1. non-crystalline InGaZnO4 formed by cooling at 3 kelvin per picosecond, 96 O atoms, defect-free, melt-quenched sample 7: r2SCAN meta-GGA (remark: not checked against measurements; a learned potential made the glass) mean initial-state O 1s core-level shift (CLS) of the 6 sites with 3 In and 1 Zn nearest neighbours, relative to the mean binding energy of all O sites -0.02 eV, mean initial-state O 1s core-level shift (CLS) of the 8 sites with 1 In and 2 Ga nearest neighbours, relative to the mean binding energy of all O sites 0.18 eV, site-averaged initial-state O 1s core-electron binding energy (CEBE) shift in the 1 In + 2 Ga + 1 Zn coordination environment (6 sites, zero at the mean of all O) 0.17 eV, site-averaged initial-state O 1s core-electron binding energy (CEBE) shift in the 1 In + 1 Ga + 1 Zn coordination environment (9 sites, zero at the mean of all O) -0.19 eV, site-averaged initial-state O 1s core-electron binding energy (CEBE) shift in the 1 In + 1 Ga + 2 Zn coordination environment (8 sites, zero at the mean of all O) 0.25 eV, mean initial-state O 1s core-level shift (CLS) of the 5 sites with 1 In and 3 Zn nearest neighbours, relative to the mean binding energy of all O sites -0.05 eV